Calculated properties

| Compound | System | Method | Remark | Result |
|---|---|---|---|---|
| WMoS₃Se | point defect As_S (site 2 of 3) in a sheet, 8.33% As doping | DFT-PBEsol | doubtful | electron work function 5.47 eV |
| tetragonal SrCuO₂ | point defect Al_Cu, 25% Al doping | PBEsol+D3(BJ) | doubtful: the average over energy may be far from the value at the Fermi level itself, and can even change the other way | electronic density of states near the Fermi level (within about 0.4 eV) 0.128 states/eV per atom |